[WC] FeSi-type osmium monosilicide (P213): harmonic mean of the directional hole effective masses = 1.165 m0
[PET-OMAD-S (machine-learned potential)] orthorhombic Ta2Nb2VN5 (Imm2), at 6 GPa: volume = 10.0 A^3/atom